First-principles data

According to PBE, trigonal In$_3$Al$_2$GaP$_3$As$_3$ (P31m) has an enthalpy of formation of -0.31 eV atom⁻¹.
According to PET-MAD-S 1.6 (machine-learned potential), monoclinic TiHf$_2$NbC$_4$ (C2/m) has an enthalpy of formation of -1.01 eV atom⁻¹.
According to PET-OMAD-S (machine-learned potential), monoclinic MgPb$_7$S$_8$ (P2/m) has an enthalpy of formation of -0.64 eV atom⁻¹.
At the r²SCAN+D3(BJ) level, 1T-HfS$_2$ (P-3m1) shows an enthalpy of formation of -1.90 eV atom⁻¹.
According to PBE, tetragonal WGeSi (I4mm) has an enthalpy of formation of -0.10 eV atom⁻¹.
According to PBE, alpha-CdSO4 has an enthalpy of formation of -1.36 eV atom⁻¹. In the lab, CdSO4 (Pmn21) shows a formation enthalpy of -222.22 kcal/mol (291 K).
At the PBE level, monoclinic Fe$_4$Ni (C2/m) (remark: doubtful: it includes the strain energy of another functional's geometry) shows an enthalpy of formation of 0.03 eV atom⁻¹.
According to PET-OMat-S (machine-learned potential), CoNi3H4 (Pm-3m) has an enthalpy of formation of -0.01 eV atom⁻¹.
At the r²SCAN level, orthorhombic ordered Hf$_{0.25}$Zr$_{0.75}$S$_2$ (C222) shows an enthalpy of formation of -1.71 eV atom⁻¹.
According to PBEsol, monoclinic GaAlSe$_3$ (Cc) (remark: doubtful: it includes the strain energy of another functional's geometry) has an enthalpy of formation of -0.67 eV atom⁻¹.
According to PBEsol, rhombohedral RuCuAl$_4$ (R-3m) has an enthalpy of formation of -0.24 eV atom⁻¹.
At the r²SCAN level, trigonal Ga$_2$CO (P3m1) (remark: doubtful: it includes the strain energy of another functional's geometry) shows an enthalpy of formation of -0.57 eV atom⁻¹.
According to r²SCAN, rhombohedral MoS$_2$ (remark: doubtful: it includes the strain energy of another functional's geometry) has an enthalpy of formation of -0.99 eV atom⁻¹. As measured, MoS2 (P63/mmc) has a formation enthalpy of -275.4 kJ/mol, or -0.9514 eV/atom (298 K).
According to LDA, rhombohedral WS$_2$ has an enthalpy of formation of -1.02 eV atom⁻¹. When WS2 (C7, P63/mmc) is measured, the formation enthalpy is -259.4 kJ/mol, or -0.8962 eV/atom (298.15 K).
According to MACE-MPA-0 (machine-learned potential), orthorhombic IrCo$_2$NiAl$_4$ (Pmmm) has an enthalpy of formation of -0.70 eV atom⁻¹.
According to r²SCAN, monoclinic PdPtGeSi (Pm) (remark: doubtful: it includes the strain energy of another functional's geometry) has an enthalpy of formation of -0.52 eV atom⁻¹.
According to SevenNet-0 (machine-learned potential), monoclinic ordered Sn$_{0.5}$Si$_{0.5}$O$_2$ (C2) has an enthalpy of formation of -2.08 eV atom⁻¹.
At the SevenNet-0 (machine-learned potential) level, Ru5Pt (Pmmn) shows an enthalpy of formation of 0.02 eV atom⁻¹.
According to r²SCAN+rVV10, tetragonal ordered Hf$_{0.5}$Ti$_{0.5}$N (P4/mmm) (remark: doubtful: it includes the strain energy of another functional's geometry) has an enthalpy of formation of -2.03 eV atom⁻¹.
At the WC level, Fe3Co3PdPt2Ni3 (Pm) (remark: doubtful: it includes the strain energy of another functional's geometry) shows an enthalpy of formation of -0.03 eV atom⁻¹.
At the MACE-MPA-0 (machine-learned potential) level, monoclinic Ta$_2$Se$_5$ (C2/m) (remark: doubtful: it includes the strain energy of another functional's geometry) shows an enthalpy of formation of -0.60 eV atom⁻¹.
At the LDA level, monoclinic MoSTe (Cm) (remark: doubtful: it includes the strain energy of another functional's geometry) shows an enthalpy of formation of -0.66 eV atom⁻¹.
According to revTPSS, rock-salt LiCl (remark: doubtful: it includes the strain energy of another functional's geometry) has an enthalpy of formation of -1.88 eV atom⁻¹. In the lab, LiCl (Fm-3m) shows a formation enthalpy of -96 kcal/mol, or -2.08 eV/atom (NaCl structure, 298 K).
At the PBEsol level, Na4SeSO8 (F222, orthorhombic) shows an enthalpy of formation of -1.64 eV atom⁻¹.
According to LAK, Sr3BaHF7 (Amm2) (remark: doubtful: it includes the strain energy of another functional's geometry) has an enthalpy of formation of -3.84 eV atom⁻¹.
According to PBEsol, tetragonal GeF$_2$ (P4$_1$2$_1$2) has an enthalpy of formation of -2.08 eV atom⁻¹. Measurements on GeF2 (P212121) find a formation enthalpy of -157.3 kcal/mol (single crystal, 298 K, fluorine bomb calorimetry).
At the TPSS level, trigonal InGa$_2$Al$_3$P$_6$ (P31m) (remark: doubtful: it includes the strain energy of another functional's geometry) shows an enthalpy of formation of -0.49 eV atom⁻¹.
At the PBE+D3(BJ) level, Hf3ZrS8 (P-3m1) shows an enthalpy of formation of -1.69 eV atom⁻¹.
According to r²SCAN, monoclinic AlGa$_4$AsSb$_4$ (Cm) has an enthalpy of formation of -0.26 eV atom⁻¹.
According to PBE, ZrSnSi2O8 (Immm) has an enthalpy of formation of -2.41 eV atom⁻¹.
At the LDA level, a sheet of orthorhombic BN (Fmm2) (1-layer) (remark: doubtful: it includes the strain energy of another functional's geometry) shows an enthalpy of formation of -1.48 eV atom⁻¹.
According to MACE-MPA-0 (machine-learned potential), monoclinic Sn$_3$PbGe$_4$Si$_4$ (Cm) has an enthalpy of formation of 0.13 eV atom⁻¹.